Calculated properties

O absorbed interstitially just under the (111) surface of Pt, 7 O adatoms per cell (14.8 nm⁻²), the most weakly bound one moved to its preferred site between 2.15 and 4.3 Å deep while the rest remain adsorbed | rev-vdW-DF2 (remark: metastable, as a structure with a displaced host atom lies lower) | height of O above the clean surface's top atoms: -3.78 Å | distance from O to the nearest Pt: 2.01 Å | distance from O to the nearest other O of the layer: 5.42 Å | Bader charge of O: -0.74 e
transition state for diffusion of O into the Mo/Si-terminated tetragonal MoSi2(110) surface, 5.6 O/nm² (3/cell), weakest-bound adatom, surface ↔ subsurface (≤ 2.15 Å deep), most stable site of each, rest on the surface | rev-vdW-DF2 (remark: the saddle leads to a state with another adatom moved) | height of O above the clean surface's top atoms: -0.17 Å | distance from O to the nearest Si: 1.75 Å | distance from O to the nearest other O of the layer: 2.43 Å | Bader charge of O: -1.39 e
the transition state for diffusion of O into the Ru(10-10) surface, the most weakly bound atom of an adsorbed layer of 10.1 O atoms/nm² (7 per cell), with the others left on the surface, between its most stable site up to 2.15 Å deep and that 2.15 to 4.3 Å deep | rev-vdW-DF2 (remark: the saddle leads to a state with another adatom moved) | height of O above the clean surface's top atoms: -2.10 Å | distance from O to the nearest Ru: 1.84 Å | distance from O to the nearest other O of the layer: 3.48 Å | Bader charge of O: -0.91 e
chemisorbed O on stepped Ir(211), 15.1 O/nm² adlayer (11 per cell), weakest-bound atom in its most stable position, in the presence of the other adatoms | rev-vdW-DF2 | height of O above the clean surface's top atoms: 0.81 Å | distance from O to the nearest Ir: 2.01 Å | distance from O to the nearest other O of the layer: 2.68 Å | Bader charge of O: -0.64 e
subsurface interstitial O under the Al-terminated RuAl(100) surface, the most weakly bound atom of an adsorbed layer of 9.8 O atoms/nm² (7 per cell), with the others left on the surface, most stable site 2.15 to 4.3 Å deep | rev-vdW-DF2 (remark: the layer reconstructs the surface, and other reconstructions may be lower) | height of O above the clean surface's top atoms: -2.72 Å | distance from O to the nearest Al: 1.81 Å | distance from O to the nearest Ru: 2.12 Å | distance from O to the nearest other O of the layer: 4.16 Å | Bader charge of O: -1.40 e